Calculated properties

[r²SCAN+rVV10 with HSE06 band edges] P3121 BiPO4(0001) on P63/mmc BN(0001): ΔEv (film relative to the substrate) = -1.30 eV
[r²SCAN+rVV10 with HSE06 band edges] gold (111) on a M′-fergusonite-structured yttrium tantalate (−111) substrate: electron Schottky barrier = 2.42 eV
[r²SCAN+rVV10] I41/amd Zr9S2(001) on Im-3m Mo(100): ideal work of separation (W_sep) = 4.80 J/m², minimum interfacial distance = 2.68 Å, contact potential difference V_CPD = -0.38 eV
[dielectric-dependent PBE0] a-Al0.8Er0.2O1.5/SiGe3 insulator-semiconductor interface (remark: a learned potential made the glass; this method failed its lab check; 4f levels left out): computed band gap of the dielectric = 6.833 eV
[r²SCAN+rVV10] zinc (0001) on a Ti-terminated 312 MAX-structured titanium aluminum carbide 312 (0001) substrate: separation work = 3.52 J/m², contact angle θ = 0 deg, interfacial separation = 2.27 Å
[r²SCAN+rVV10 with HSE06 band edges] copper gallium diselenide (110) deposited on Bi2GeO5 (110): ΔEv (film relative to the substrate) = 2.19 eV
[r²SCAN with HSE06 band edges] AlGaSb2 (001)/TaPt2 interface (remark: this method failed its lab check): electron Schottky barrier = 0.51 eV, hole Schottky barrier = 0.33 eV
[r²SCAN with HSE06 band edges] diamond (110)/titanium trialuminide interface (remark: this method failed its lab check): electron Schottky barrier = 4.31 eV, hole Schottky barrier = 0.98 eV
[dielectric-dependent PBE0] a-P0.9Ca0.1O2.35/gallium nitride insulator-semiconductor interface (remark: a learned potential made the glass): computed band gap of the dielectric = 8.953 eV
[r²SCAN+rVV10] I-4 Ti3Ge(110) on R-3c Al2O3(01-12): minimum interfacial distance = 2.03 Å, interface dipole barrier = 0.57 eV
[a dielectric-dependent hybrid + SOC] β-Al1.25In0.5Ga0.25O3/β-Ga1.75Al0.25O3 heterojunction grown on β-Ga1.75Al0.25O3(010) (remark: this method failed a lab check: barrier for holes): ΔEv (first layer relative to the second layer) = -0.155 eV
[r²SCAN with HSE06 band edges] silicon (001)/iridium monosilicide interface, with In segregated at the interface (remark: this method failed its lab check): electron Schottky barrier = 0.68 eV, hole Schottky barrier = 0.44 eV
[r²SCAN+rVV10] BaSiN2 (010) on top of KLaTe2 (11-20): ideal work of separation (W_sep) = 0.49 J/m², minimum interfacial distance = 2.68 Å, interface dipole barrier = -2.25 eV
[r²SCAN+rVV10] Cu(111) on MgAl2O4(001) (spinel structure): interfacial separation = 2.41 Å
[r²SCAN+rVV10 with HSE06 band edges] Pt(111) on Li-ended LiAlO2(101) (γ-LiAlO2 structure): electron Schottky barrier = 3.65 eV
[r²SCAN+rVV10] holmium (0001) on top of V2MoO8 (010): minimum interfacial distance = 2.17 Å, interface dipole barrier = -2.74 eV
[r²SCAN+rVV10] Pm-3m SrMg(111) on Pnma Ca2GeO4(010) (remark: this method failed a lab check: work of separation): ideal work of separation (W_sep) = 1.19 J/m²
[r²SCAN with HSE06 band edges] aluminum nitride (0001)/nickel monoboride interface (remark: this method failed its lab check): electron Schottky barrier = 3.15 eV, hole Schottky barrier = 2.46 eV
[DFT (r2SCAN)] 3C-SiC (001)/dinickel silicide interface: interfacial energy σ = 1.82 J/m²
[r²SCAN with HSE06 band edges] SiGe (110)/VAu2 interface (remark: this method failed its lab check): electron Schottky barrier = 0.84 eV, hole Schottky barrier = 0.20 eV
[r²SCAN+rVV10] Pnma TiSi(001) on Pmmn Cu3Sn(001): ideal work of separation (W_sep) = 2.17 J/m², minimum interfacial distance = 2.21 Å, contact potential difference V_CPD = -0.54 eV
[HSE06 + SOC] Sn0.125Si0.875/Ge0.25Si0.75 heterojunction grown on Ge0.25Si0.75(001): ΔEc (second layer relative to the first layer) = 0.077 eV, ΔEv (first layer relative to the second layer) = 0.222 eV, computed Eg(first layer) = 0.721 eV, computed Eg(second layer) = 1.020 eV
[DFT (r2SCAN)] AlGaN2 (000-1)/Pd3Sn interface: interfacial energy σ = 1.90 J/m²
[HSE06 + SOC] Ga0.8125In0.1875N/Ga0.9375In0.0625N heterojunction grown on GaN(0001): ΔEc (second layer relative to the first layer) = 0.357 eV, computed Eg(first layer) = 2.385 eV, computed Eg(second layer) = 2.962 eV